- Hf adatom on free-standing N-doped monovacancy graphene, with the 3 atoms around the C vacancy replaced by N, at its landing site: r²SCAN+rVV10 (remark: the spin state depends on the k-mesh) Hirshfeld spin population of Hf, N↑ − N↓ 1.22 μB, M$_{tot}$ 2.96 μB